DFT results

compound & symmetry & system & theory & remark & result \\
\hline
bare Co(0001) & - & C atom (in C2H5; bonded to 2 H and C, and to 3 Co of the surface) of reacted EtI (split into C2H5 (on Co) and I (on Co)), coverage 1.19 per nm² & RPBE ΔSCF on r2SCAN+rVV10 geometries & its lab check passed, but had no case like this; other products may be lower & C 1s binding energy (referenced to the Fermi level, calibrated to one measured line) 284.24 eV \\
hydrogenated a-SiCN containing 39 atom % H (Si$_{36}$N$_{22}$C$_{28}$H$_{54}$ supercell) & - & reaction Si-C + H2O → Si-OH + H-C of one molecule with one Si-C bond, TS at a single typical site (before reaction: bond length 1.9 Å, Si under attack with 1 N and 3 C neighbors, departing C with 1 H and 3 Si at 104°, 110° and 121° to the bond) & r2SCAN+rVV10 & the glass is a bond-switching model & Bader charge on Si at the site of attack 2.88 e; Bader charge q(C) of the leaving atom -1.84 e; Bader charge q of the O from the incoming molecule -1.38 e; q$_{Bader}$(transferred H) 0.31 e \\
aqueous [Ce(C5H7O2)(H2O)7]²⁺ & - & tricapped trigonal prismatic, doublet, ligand bound by 2 carbonyl O; ligand, in any protonation state: acetylacetonate & ωB97M-V/SMD//B3LYP-D4 with no outer waters & - & IAO net charge q(Ce) 1.41 e; intrinsic atomic orbital charge on the acetylacetonate ligand -0.45 e; IAO charge per coordinated H2O (avg.) 0.15 e; IAO partial charge of the most positively charged hydrogen atom 0.425 e; N$_{α}$ − N$_{β}$ on Ce 1.01 \\
initially bare β-Si$_{3}$N$_{4}$(10-10) surface after substitution of 3 Cl for each of 1.5 N atoms per nm² & - & removal of one surface atom as SiCl4(g), 1.32 nm² supercell & RPBE//r2SCAN+rVV10 & not checked against measurements; a rebuilt layer, which a real surface needn't reach; an upper bound & energy required for removal at the least strongly held site found, any ligands being taken from the surface 6.56 eV \\
gas-phase dissociative electron attachment e⁻ + GeH2(tBu) → GeH(tBu) + H⁻ & - & - & B2GP-PLYP-D3(BJ)//ωB97X-D3(BJ) & not checked against measurements & reaction threshold energy from thermochemistry at 0 K 1.87 eV \\
amorphous In-Ga-Zn oxide (In:Ga:Zn = 3:1:1) & - & O atom (bonded to 2 In and 1 Zn; 3.41 Å from the defect) at interstitial H (charge -1; as a hydroxyl; nearest metals In at 2.7 Å, In at 2.7 Å, In at 2.9 Å, In at 3.0 Å and Ga at 3.0 Å) & r2SCAN meta-GGA & not checked against measurements; a learned potential made the glass; metals trap two of the electrons, and in HSE06 such forms are almost never as stable as charge +1; without the cell's charged background, about 0.2 eV higher per unit of positive charge; with the core hole its sign may differ & initial-state O 1s core-level binding energy shift relative to the O average in the defect-free film -0.54 eV; initial-state O 1s core-level shift (CLS) from the same atom's binding energy in the pristine structure -0.41 eV \\
amorphous indium gallium zinc oxide with an atomic ratio of In:Ga:Zn = 1:3:6 & - & O atom (bonded to 1 Ga and 3 Zn; 2.63 Å from the defect) at interstitial H (charge -1; as H on metal; nearest metals Ga at 1.6 Å, Zn at 2.1 Å, In at 2.7 Å, Zn at 3.2 Å and Ga at 3.3 Å) & r2SCAN meta-GGA & not checked against measurements; a learned potential made the glass; usually not the lowest form at this charge; includes a lasting rearrangement of the glass; without the cell's charged background, about 0.2 eV higher per unit of positive charge; with the core hole its sign may differ & initial-state O 1s core-level binding energy shift relative to the O average in the defect-free film 0.11 eV; initial-state O 1s core-level shift (CLS) from the same atom's binding energy in the pristine structure 0.03 eV \\
initially bare RuAl(110), after adsorbing 12.0 Cl per nm² & - & 1.00 nm² cell & r2SCAN+rVV10 & a rebuilt layer, which a real surface needn't reach; from a provisional projection; r2SCAN+rVV10's magnetism here may be an artefact & mean Cl-Ru ICOHP (added Cl bonded to 1 Al and 2 Ru) -1.66 eV; mean Cl-Ru bond order ICOBI (added Cl bonded to 1 Al and 2 Ru) 0.26; mean Cl-Al ICOHP (added Cl bonded to 1 Al and 2 Ru) -4.59 eV; mean Cl-Al bond order ICOBI (added Cl bonded to 1 Al and 2 Ru) 0.53 \\
Hf$_{2}$Au & I4/mmm & r2SCAN-optimized geometry & PBEsol + Boltzmann transport with a constant mean free path & the same calculation in r2SCAN missed its lab check & apparent carrier concentration from the magnitude of the mean Hall coefficient at 295 K 1.23 ×10²² cm⁻³; carrier Hall mobility normalised to a mean free path of 1 nm at 295 K 2.47 cm²/(V s) \\
Rh_5 cluster on hydroxylated α-Al$_{2}$O$_{3}$(0001) with 15.3 bridging OH groups per nm² & - & lowest-energy non-flat-lying structure & r2SCAN+rVV10 & - & shortest Rh-Rh distance in the cluster 2.35 Å; nearest-neighbour distance to surface O 2.19 Å; Bader charge transfer from the cluster to the support (positive when the cluster loses electrons) -0.04 e; cluster-projected net spin moment, Hirshfeld scheme 5.0 μ_B; cluster–support adhesion energy, E$_{adh}$ (gas-phase cluster fixed in the adsorbed geometry as reference, positive for binding) 2.47 eV \\
Mo(100) + 2.5 F/nm² (adsorbed on the bare surface) & - & 0.79 nm² supercell & r2SCAN+rVV10 & a rebuilt layer, which a real surface needn't reach; r2SCAN+rVV10's magnetism here may be an artefact & pre-modification mean Bader charge of surface Mo that becomes bonded to 1 added F -0.10 e; final-state mean Bader charge of surface molybdenum bonded to 1 added F 0.26 e; d$_{bb}$(Mo–Mo), mean over intact back bonds, before modification, surface Mo bonded to 1 added F 2.703 Å; mean interatomic distance along intact Mo–Mo back bonds in the modified surface, for surface Mo binding 1 added F 2.777 Å \\
amorphous indium gallium zinc oxide with an atomic ratio of In:Ga:Zn = 2:1:3 & - & O atom (bonded to 1 In and 3 Zn; 3.40 Å from the defect) at interstitial H (charge -1; as a hydroxyl; nearest metals Zn at 2.3 Å, Zn at 2.4 Å, Zn at 2.5 Å, In at 2.5 Å and Zn at 2.7 Å) & LAK on r2SCAN geometries & such values missed their lab check; a learned potential made the glass; it may ionize in a larger cell; metals trap two of the electrons, and in HSE06 such forms are almost never as stable as charge +1; includes a lasting rearrangement of the glass & nuclear quadrupole coupling constant C_Q of ¹⁷O 3.40 MHz \\
gas-phase reaction Zr(NMe2)4(NHMe2) → Zr(NMe2)4 + HNMe2 & - & - & ωB97M(2)//PBE0-D3(BJ) & not checked against measurements & BDE at 298 K 60.7 kJ mol⁻¹ \\
clean W(110) & - & adsorbed product of the step AlMe3 → AlMe2* + Me*, surface coverage 0.88 nm⁻² & r2SCAN on r2SCAN+rVV10 geometries & the product may have lower forms & work function Φ of the adsorbate/substrate system 4.35 eV \\
amorphous InGaZnO$_{4}$ & - & O atom (bonded to 1 Ga and 3 Zn at 1.84 to 2.27 Å), quenched, defect-free, sample ID 7 & HSE06 on r2SCAN geometries & such values missed their lab check; a learned potential made the glass & nuclear quadrupole coupling constant C_Q of ¹⁷O 2.28 MHz \\
Cu segregated at the Σ5 (310)[001] symmetric tilt grain boundary in fcc Rh & - & one solute per 0.91 nm² of boundary area & RPBE & the same calculation in r2SCAN missed its lab check & segregation energy at the most stable site, relative to a substitutional site in bulk Rh (negative = favorable segregation) -0.15 eV \\
B3 aluminium phosphide & - & W dopant on an Al site, charge state +1, 2 unpaired electrons, free-carrier scattering neglected, defect concentration 1 × 10²⁰ cm⁻³ & HSE06 (partly with r2SCAN force constants) + T-matrix and Boltzmann transport & the same calculation in r2SCAN missed its lab check on dopants that give free carriers; the defect's scattering is probably a little low; leaves out scattering by the defect's spin or reorientation & mean phonon-defect scattering rate τ⁻¹ at 1 THz from the force-constant perturbation V$_{K}$ alone 0.038 ns⁻¹; mean phonon-defect scattering rate τ⁻¹ at 1.5 THz from the force-constant perturbation V$_{K}$ alone 0.21 ns⁻¹; mean phonon-defect scattering rate τ⁻¹ at 2 THz from the force-constant perturbation V$_{K}$ alone 0.77 ns⁻¹; mean phonon-defect scattering rate τ⁻¹ at 3 THz from the force-constant perturbation V$_{K}$ alone 5.2 ns⁻¹; mean phonon-defect scattering rate τ⁻¹ at 4 THz from the force-constant perturbation V$_{K}$ alone 20 ns⁻¹; mean phonon-defect scattering rate τ⁻¹ at 6 THz from the force-constant perturbation V$_{K}$ alone 31 ns⁻¹ \\
clean Ru(0001) & - & F atom (bonded to 3 Ru of the surface; one of 2 alike) of reacted XeF2 (split into Xe (on Ru) and 2 × F (on Ru)), surface coverage 0.99 nm⁻² & RPBE ΔSCF on r2SCAN+rVV10 geometries & its lab check passed, but had no case like this; other products may be lower & F 1s binding energy (referenced to the Fermi level, calibrated to one measured line) 683.17 eV \\
Al(110) + 4.4 S/nm² (adsorbed on the bare surface) & - & 0.90 nm² supercell & r2SCAN+rVV10 & a rebuilt layer, which a real surface needn't reach; from a provisional projection & ⟨ICOHP⟩ of intact Al–Al back bonds, before modification, surface Al sites taking up 1 added S -1.96 eV; mean ICOHP per intact Al–Al back bond in the modified surface, surface Al carrying 1 added S -1.76 eV \\
gaseous As(CF3)3 & - & name: tris(trifluoromethyl)arsine & B2GP-PLYP-D3(BJ)//ωB97X-D3(BJ) & not checked against measurements & electron affinity (adiabatic) 0.87 eV; vertical photodetachment energy of the anion 2.93 eV \\
gas-phase reaction SnMe3(nBu) → SnMe3 + nBu & - & - & PBE0-D3(BJ) & - & BDE at 298 K 266.7 kJ mol⁻¹; reaction entropy change at 298 K, 1 bar 188 J/(mol K) \\
unsupported 8-cation-layer HfO$_{2}$ (100) slab cleaved from the tetragonal P42/nmc phase & - & reference cell for hkl: 3.6 × 3.6 × 5.2 Å, adsorbate loading per face: 3 HF per 37 Å² & PBEsol on r2SCAN+rVV10 geometries & not checked against measurements; it may have no barrier to the lower form; only metastable & surface energy per unit area (mean of both faces, relative to the crystal and free HF at 0 K) -0.77 J/m²; E$_{form}$ from bulk monoclinic P21/c and free molecular HF at 0 K -85.5 meV per cation \\
Cu with native oxide, represented by Cu$_{2}$O(100) bearing 5.6 bridging OH/nm², compared to a-SiO$_{2}$ bearing 4.1 OH/nm² & - & initial uptake of bis(tert-butylimido)bis(dimethylamido)molybdenum with no inhibitor, precursor gas at 10 Pa & transition-state theory on rev-vdW-DF2//r2SCAN+rVV10 (no better than guessing on published processes) & this method missed its lab check on sticking probabilities; first steps on ideal surfaces, not a film's selectivity; one patch of a glass that a learned potential made; the slab has a lower form; this approach missed its lab check on selectivity; uptake on SiO2 may be too high & log10(rate on oxidised Cu / rate on SiO$_{2}$) at 150 °C -2.8; log10(rate on oxidised Cu / rate on SiO$_{2}$) at 250 °C -4.2; log10(rate on oxidised Cu / rate on SiO$_{2}$) at 350 °C -5.1 \\
RhO(OH)⁻(g) → Rh(OH)(g) + O⁻(g) & - & - & ωB97M-V//ωB97X-D3(BJ) & not checked against measurements; unsure, as CCSD(T) disagrees & dissociation energy at 0 K 4.73 eV \\
Y,Gd-codoped t-Hf$_{0.5}$Zr$_{0.5}$O$_{2}$ (P42/nmc) with 3.12% Y and 3.12% Gd on the cation sublattice and 1.56% of O sites vacant for charge compensation & - & zero external stress, random alloy modelled by one Hf$_{15}$Zr$_{15}$YGdO$_{63}$ SQS & r2SCAN+rVV10 & - & volume per cation 33.45 Å3 \\
aqueous reaction H3PO4 + In(OH)2(OGa(OH)2(H2O))(H2O) → P(O)(OH)2(OGa(OH)2(H2O)) + In(OH)3(H2O) & - & un-ionized molecules at 1 M in pure water, without explicit solvation & DLPNO-CCSD(T)/CBS//B3LYP-D4 plus ωB97M-V/SMD solvation & checked against only a few measurements & ΔG of reaction (25 °C) -4.3 kJ mol⁻¹ \\
amorphous indium gallium zinc oxide with an atomic ratio of In:Ga:Zn = 5:1:3 & - & O atom (neighbours Ga at 1.82 Å (which has 4 O), Ga at 1.87 Å (3 O), Zn at 2.04 Å (5 O); 3.13 Å from the defect) at an O vacancy (charge 0; the missing O was bonded to 1 Ga and 2 Zn; nearest metals Ga at 1.6 Å, Zn at 1.7 Å, Zn at 1.8 Å, In at 3.0 Å and Ga at 3.4 Å) & r2SCAN with a full core hole & such values missed their lab check; a learned potential made the glass & O K-edge absorption onset shift relative to the same atom without the defect -1.09 eV; O K-edge XANES centroid shift (same atom, with defect minus without) 0.21 eV \\
Nb substituting for one Si atom at a depth of 3.0 Å in Co/Si-terminated CoSi(100) & - & - & rev-vdW-DF2 & - & Nb height above the topmost atoms of the clean surface -2.91 Å; distance of Nb from the ideal lattice position 0.07 Å; Nb–Co NN distance 2.43 Å; Nb–Si NN distance 2.70 Å; Bader charge on Nb 1.12 e; maximum relaxation distance of any host atom 0.24 Å \\
gas-phase dissociative electron attachment e⁻ + GeMeBr2 → GeBr2 + CH3⁻ & - & - & CCSD(T)//ωB97X-D3(BJ) & not checked against measurements & reaction threshold energy from thermochemistry at 0 K 1.25 eV \\
amorphous Ga-Zn oxide (Ga:Zn = 1:1) & - & O atom (bonded to 2 Ga and 1 Zn; 2.99 Å from the defect) at interstitial H (charge -1; as a hydroxyl; nearest metals Ga at 2.5 Å, Ga at 2.5 Å, Zn at 2.5 Å, Zn at 2.6 Å and Zn at 2.8 Å) & LAK on r2SCAN geometries & such values missed their lab check; a learned potential made the glass; metals trap two of the electrons, and in HSE06 such forms are almost never as stable as charge +1 & nuclear quadrupole coupling constant C_Q of ¹⁷O 6.10 MHz \\
P6_3mc ZnO with a substitutional Ga_Zn concentration of 5.9×10²⁰ cm⁻³ (1.39% of Zn sites) & - & neutral dopants in a periodic supercell, undoped r2SCAN lattice parameters, without SOC & r2SCAN meta-GGA & the same calculation in HSE06 missed its lab check & BM shift (undoped host, RBA, same electron density n) 0.956 eV; electron optical mass (pristine host, rigid-band model, same carrier concentration) 0.395 m_e; rigid-band unscreened plasma energy of the pristine host at equal electron density 1.43 eV \\
4H-silicon carbide & - & Rh dopant on a Si site, substitutional site 2b, coordination number 4 with C ligands, mean bond length at the site 1.89 Å & HSE06 hybrid DFT & - & nearest-neighbour Rh–C distance, charge state -2 2.07 Å; Rh off-site displacement, q = -2 0.01 Å \\